Computed values

[r²SCAN on HSE06 geometries] rutile GeO₂ in P4₂/mnm, N_O–N_O, charge -1, spin 1/2, about C1 symmetry, nucleus: Ge with 2 N at 1.83 to 1.91 Å and 4 O at 1.89 to 2.00 Å, 1.91 Å from the atom with the most spin: C_Q(⁷³Ge) = -32.5 MHz, net spin within the atom's Voronoi cell = -0.011 electrons